- ZrGa [I4_1/amd]: r²SCAN ΔHf -0.72 eV per atom
- NiTeO4 [P2_1/c]: r²SCAN shear modulus G 94 GPa, E 237 GPa
- Cs2AgHgF6 [I4/mmm]: r²SCAN ρ 6.03 g/cm3, E_hull (compound itself excluded from the hull) 4 meV atom⁻¹, energy of cohesion 3.14 eV per atom
- MnSbO4 [P2_1/c]: r2SCAN+U (remark: the magnetic order is undecided) net magnetic moment μ 0.67 Bohr magnetons per atom